| formula | symmetry | method | mean distance from the Bi site to its 4 nearest neighbours [Å] |
|---|---|---|---|
| AuSnBi | C2, no. 5 | DFT-r2SCAN | 3.018 |
| ZnSiPBi | Cc, no. 9 | DFT-PBEsol | 2.687 |
| ordered Ga2Al1.5In0.5As3Bi | Cm, no. 8 | DFT-HSE06 | 2.672 |
| ordered In0.5Ga0.5Al4As2Bi3 | Pm, no. 6 | DFT-r2SCAN | 2.724 |
| CoBiS3 | C2/m, no. 12 | r²SCAN+rVV10 | 2.816 |
| In3AlP3Bi | Pm, no. 6 | DFT-r2SCAN | 2.760 |